Calculated properties

- a-InGaZnO4 (cooling rate 3 K/ps), O atom (of a hydroxyl; neighbours Zn at 2.01 Å (which has 4 O), Zn at 2.03 Å (4 O), In at 2.19 Å (6 O); H at 1.004 Å; 1.0 Å from the defect) at interstitial H (charge +1; as a hydroxyl; nearest metals Zn at 2.4 Å, Zn at 2.4 Å, In at 2.6 Å, Zn at 2.7 Å and In at 2.9 Å): LAK ΔSCF on r²SCAN geometries (remark: a learned potential made the glass; without the cell's charged background, about 0.2 eV higher per unit of positive charge) O 1s chemical shift in binding energy, referenced to the average of all O sites in the defect-free film 1.30 eV